Computed values

formula	functional	remark	specific resistance [fΩ m²]	mean electron reflection probability [%]	Landauer conductance per area [×10¹⁵ S/m²]
Σ55 (756)[11-2] symmetric tilt grain boundary in fcc Cu	r2SCAN + Landauer transport	this method missed its lab check	0.173	16.2	0.9357